Simulation summary

PtNi₃O₆ (platinum nickel oxide) in R3, No. 146, gold at the nickel position (site 3 of 3), on 1 of 12 sublattice sites / HSE06 / substitution energy 3.70 eV